Computed values

W3VS8 (Imm2) (+0.5% uniaxial strain along [100]) was studied in DFT-LDA, where its electronic DOS in a window of about ±0.4 eV centered on the Fermi energy equals 0.231 states/eV per atom, its E(ε) − E(0) equals 0.315 meV atom⁻¹ and its longitudinal stress in uniaxial tension (+) or compression (−) equals 1.206 GPa.